DFT results

Q: What does r2SCAN with HSE06's shift give for amorphous Sb56Te29Se15 (remark: a learned potential made the glass)?
A: The refractive index at 1550 nm is 5.158.

Task: estimate the r2SCAN with HSE06's shift result for indium-germanium-tellurium glass (14 at.% In, 11 at.% Ge and 75 at.% Te) (remark: a learned potential made the glass).
Answer: refractive index at 1550 nm 4.513